DFT results

## gas-phase reaction LaHCl2 → LaCl2 + H
CCSD(T)//PBE0-D3(BJ) results
remark: not checked against measurements
bond dissociation enthalpy at 298 K: 288.1 kJ mol⁻¹